DFT results

N on O's site near the interface of amorphous Al2O3 on amorphous InGaZn4O7 (0.3 Å into the amorphous Al2O3 from interface 1, at a site bonded to 1 Al + 1 Ga + 2 Zn) was studied in HSE06 hybrid DFT (remark: one site in one model; includes a wider rearrangement of the stack; not converged with the cell's size; this method missed its lab check), where its transition level above valence band of amorphous Al2O3 (+2/+1) equals 1.12 eV and its transition level below conduction band of amorphous Al2O3 (+2/+1) equals 4.32 eV.